Formula & Space group & Method & Remark & Result \\
\hline
Ga$_4$NbO$_8$ & C2/m & HSE06 hybrid DFT & - & electronic permittivity 4.34; refractive index 2.08; birefringence 0.466; reflectance below the gap 0.123; electronic polarisability 18.8 Å³ per formula unit \\
Cu2Al2Se3S & C2 & r2SCAN meta-GGA & - & electronic permittivity 6.71; ionic permittivity 1.95; refractive index 2.59; birefringence 0.035; reflectance below the gap 0.196; electronic polarisability 26.0 Å³ per formula unit \\
AlCrF5 & Immm & r²SCAN+U and HSE06 & has imaginary modes & electronic permittivity 2.07; ionic permittivity 3.54; refractive index 1.44; birefringence 0.012; reflectance below the gap 0.032; electronic polarisability 5.25 Å³ per formula unit \\
LaIrO$_3$ & Pnma & r2SCAN meta-GGA & - & electronic permittivity 8.46; ionic permittivity 11.5; refractive index 2.91; birefringence 0.118; reflectance below the gap 0.238; electronic polarisability 10.8 Å³ per formula unit \\
ThNa$_{2}$F$_{6}$ & P321 & HSE06 hybrid DFT & - & electronic permittivity 2.21; refractive index 1.49; birefringence 0.042; reflectance below the gap 0.038; electronic polarisability 8.07 Å³ per formula unit \\
La$_6$Al$_2$GeS$_{14}$ & P3 & r2SCAN meta-GGA & - & electronic permittivity 6.27; ionic permittivity 10.4; refractive index 2.50; birefringence 0.045; reflectance below the gap 0.184; electronic polarisability 82.8 Å³ per formula unit \\
CaTi$_2$O$_5$ & Pbam & HSE06 hybrid DFT & - & electronic permittivity 4.42; refractive index 2.10; birefringence 0.219; reflectance below the gap 0.126; electronic polarisability 12.0 Å³ per formula unit \\
AgFe(CO3)2 & R-3 & r²SCAN+U and HSE06 & - & electronic permittivity 3.74; ionic permittivity 6.49; refractive index 1.93; birefringence 0.279; reflectance below the gap 0.101; electronic polarisability 12.4 Å³ per formula unit \\
Ba3CrTi2O9 & C2/m & r²SCAN+U and HSE06 & has imaginary modes & electronic permittivity 5.85; refractive index 2.42; birefringence 0.114; reflectance below the gap 0.172; electronic polarisability 27.8 Å³ per formula unit; highest polar longitudinal frequency 742 cm-1 \\
Ag(BF$_4$)$_2$ & C2/m & r²SCAN+rVV10 and HSE06 & - & electronic permittivity 2.29; ionic permittivity 3.14; refractive index 1.51; birefringence 0.220; reflectance below the gap 0.042; electronic polarisability 8.79 Å³ per formula unit \\
ZnInVF$_6$ & C2 & r²SCAN+U and HSE06 & - & electronic permittivity 2.55; ionic permittivity 11.7; refractive index 1.60; birefringence 0.017; reflectance below the gap 0.053; electronic polarisability 11.9 Å³ per formula unit \\
BaSr(CO$_3$)$_2$ & C2/c & HSE06 hybrid DFT & - & electronic permittivity 2.57; refractive index 1.60; birefringence 0.157; reflectance below the gap 0.054; electronic polarisability 11.9 Å³ per formula unit \\
BaCeO$_3$ & Imma & HSE06 hybrid DFT & - & electronic permittivity 4.42; refractive index 2.10; birefringence 0.026; reflectance below the gap 0.126; electronic polarisability 10.9 Å³ per formula unit \\
Sr$_4$RhTaO$_8$ & Cmmm & HSE06 hybrid DFT & - & electronic permittivity 4.25; refractive index 2.06; birefringence 0.024; reflectance below the gap 0.120; electronic polarisability 24.5 Å³ per formula unit \\
Mg$_5$TeSe$_4$ & P3m1 & HSE06 hybrid DFT & - & electronic permittivity 4.42; refractive index 2.10; birefringence 0.029; reflectance below the gap 0.126; electronic polarisability 34.9 Å³ per formula unit \\
LaMoO$_5$ & P2$_1$/c & HSE06 hybrid DFT & - & electronic permittivity 3.35; refractive index 1.83; birefringence 0.054; reflectance below the gap 0.086; electronic polarisability 12.0 Å³ per formula unit \\